Computed values

crystal & symmetry & system & theory & nearest-neighbour K–N distance, charge state -1 [Å] & off-center displacement of K (charge state -1) [Å] & nearest-neighbour K–N distance, charge state -2 [Å] & off-center displacement of K (charge state -2) [Å] \\
\hline
monoclinic ScAl$_{7}$N$_{8}$ & #8 & K$_{\mathrm{Al}}$, chemically ordered alloy, 2a site, 4 N neighbors, mean bond length 1.91 Å & DFT-r2SCAN & 2.33 & 0.21 & 2.38 & 0.09 \\